Calculated properties

formula; space group; functional; result
BaCu3Te3; P63/m; r2SCAN+rVV10; "width of hyperbolic range 0.00 eV; mean interband ε2 from 800 to 2500 nm 7.0"
Y2MgPt3Si4; P-4m2; r2SCAN; "nearest neighbours (Pt–Si) 2.39 Å; nearest neighbours (Mg–Si) 2.57 Å; nearest neighbours (Y–Si) 3.12 Å"
LiCe2Ir4Si3; P-4m2; r2SCAN; energy of formation -1.0 eV per atom
Mn2Pt3Cu; Pmmm; r2SCAN; "electrons per atom (filled shells, Mn 3d) 5.5; band centre from the Fermi level (filled shells, Mn 3d) -3.10 eV; electrons per atom (filled shells, Pt 5d) 9.1; band centre from the Fermi level (filled shells, Pt 5d) -3.36 eV; electrons per atom (filled shells, Cu 3d) 9.7; band centre from the Fermi level (filled shells, Cu 3d) -2.30 eV"